1. AgAuIn₂Sn₂ (P-4m2, tetragonal): LAK (remark: doubtful: it includes the strain energy of another functional's geometry) ΔH_mix relative to AgInSn (F-43m) and AuInSn (F-43m) 3.030 meV/atom